Simulation summary

optB88-vdW//rev-vdW-DF2 run on IrCp adsorbed on Al/Ir-terminated IrAl(110) (remark: the same calculation in rev-vdW-DF2 missed its lab check) finished: formation energy w.r.t. Ir(s) + CH4(g) + H2(g) = 5.34 eV
DD-PBE0 run on N-for-O substitution in amorphous In-Zn oxide with 2 In to every 1 Zn, at an O site originally bonded to In at 2.05 Å, In at 2.10 Å, In at 2.20 Å, In at 2.34 Å, Fermi level at the conduction band minimum, against ½N2 and ½O2 (remark: a learned potential made the glass; not checked against measurements, and a related check on crystals missed; one site in one model) finished: energy required to form the defect in charge state +1 = 4.99 eV, energy required to form the defect in charge state -1 = 4.99 eV
r2SCAN+rVV10//rev-vdW-DF2 run on Ru(CH3CH)/Ru(10-15) (remark: the same calculation in rev-vdW-DF2 missed its lab check) finished: formation energy w.r.t. Ru(s) + CH4(g) + H2(g) = 1.17 eV
RPBE//rev-vdW-DF2 run on adsorbed cyclo-CH2CHCHCHCHCH on the (0001) surface of cobalt (remark: the same calculation in rev-vdW-DF2 missed its lab check) finished: ΔEf [CH4(g)/H2(g) reference] = 7.31 eV
rev-vdW-DF2 run on CH2C(O)O/Mo(321) (remark: this method missed its lab check) finished: formation energy w.r.t. CH4(g) + H2O(g) + H2(g) = 0.29 eV
RPBE//rev-vdW-DF2 run on Si-terminated PtSi(011) slab (axes b < a < c) carrying adsorbed CHCHCCHCH (remark: the same calculation in rev-vdW-DF2 missed its lab check) finished: ΔEf [CH4(g)/H2(g) reference] = 6.98 eV
HSE06 (relaxed in HSE06) run on N on O's site in amorphous In-Ga-Zn oxide (In:Ga:Zn = 4:1:1), mean over sites, Fermi level at the conduction band minimum, against ½N2 and ½O2 (remark: a learned potential made the glass; not checked against measurements, and a related check on crystals missed) finished: energy required to form the defect in charge state 0 = 4.77 eV, energy required to form the defect in charge state -1 = 4.32 eV
r2SCAN+rVV10//rev-vdW-DF2 run on CCHC(ads) on the mixed Si–Ti termination of C54-TiSi2(131) (unit cell edges a < b < c) (remark: the same calculation in rev-vdW-DF2 missed its lab check) finished: ΔEf [CH4(g)/H2(g) reference] = 4.00 eV
DFT-r2SCAN run on W (Im-3m), W vacancy (remark: this method missed its lab check on diffusion in compounds, but not in pure metals) finished: defect formation energy = 3.62 eV
DFT-HSE06 run on V_O near the a-Al2O3/a-InGaZn4O7 interface, 1.0 Å into the amorphous InGaZn4O7 from interface 1, at a site bonded to 1 Al + 2 Ga + 1 Zn, Fermi level at the VBM of amorphous InGaZn4O7, against O2 molecules (remark: one site in one model; not converged with the cell's size; not checked against measurements) finished: formation energy of the +1 charge state = 2.38 eV, formation energy of the 0 charge state = 4.26 eV
HISS run on Cl on O's site in amorphous In-Zn oxide (In:Zn = 1:1), at an O site originally bonded to Zn at 1.97 Å, In at 2.17 Å, In at 2.17 Å, In at 2.22 Å, Fermi level at the conduction band minimum, against ½Cl2 and ½O2 (remark: a learned potential made the glass; not checked against measurements; one site in one model) finished: energy required to form the defect in charge state +1 = 1.66 eV
optB88-vdW//rev-vdW-DF2 run on cyclo[C(CH2CH3)(SiCl)CHCHCHCH] on Si-terminated IrSi(011) (axes b < a < c) (remark: the same calculation in rev-vdW-DF2 missed its lab check) finished: reaction energy of formation from gaseous CH4, SiH4, HCl and H2 = 3.89 eV